First-principles data

Compound	Space group	System	Method	Remark	Result
AuY4AsSe2	P2/m, no. 10	uniaxial [010] strain of -1.6%	SevenNet-l3i5 (machine-learned potential)	-	strain energy 0.920 meV atom⁻¹; uniaxial stress (tension positive) -0.724 GPa
La5As4Bi	I4/mmm, no. 139	uniaxial [110] strain of -1%	SevenNet-0 (machine-learned potential)	-	strain energy 1.138 meV atom⁻¹; uniaxial stress (tension positive) -1.190 GPa
AlInTi2	P4/mmm, no. 123	-0.8% (100) biaxial strain	MACE-MPA-0 (machine-learned potential)	-	strain energy 1.572 meV atom⁻¹; avg. in-plane stress (+ = tension) -1.813 GPa
In3Pd2Y3	P-62m, no. 189	-1.6% (0001) biaxial strain	r²SCAN+D3(BJ)	doubtful	strain energy 5.009 meV atom⁻¹
InRu2Pa	Fm-3m, no. 225	+0.8% (001) biaxial strain	PET-MAD-S 1.6 (machine-learned potential)	-	strain energy 1.485 meV atom⁻¹; avg. in-plane stress (+ = tension) 1.555 GPa
Hg5Cu4Mn	P4/mmm, no. 123	(001)-plane biaxial strain: +2.4%, cell clamped out of plane	DFT (r2SCAN)	doubtful	strain energy 11.73 meV atom⁻¹
Nb3W2Mo3	Immm	+2% biaxial strain in the (001) plane, other dimensions held	PET-OMat-S (machine-learned potential)	-	strain energy 20.44 meV atom⁻¹; avg. in-plane stress (+ = tension) 9.344 GPa
InGeTe3	R-3, no. 148	(0001)-plane biaxial strain: -4.5%, cell clamped out of plane	rev-vdW-DF2	-	strain energy 40.36 meV atom⁻¹; avg. in-plane stress (+ = tension) -4.833 GPa